Computed values

rev-vdW-DF2 predicts that intermetallic Be17Ta2 in R-3m, No. 166 has a DOS near EF (about ±0.4 eV) of 0.176 states/eV per atom. r2SCAN+D3(BJ) predicts that an isolated sheet of Sb6Se2Te7 in Cm, No. 8 (layer count 1) has a cleavage energy Ecl of 0.32 J/m2.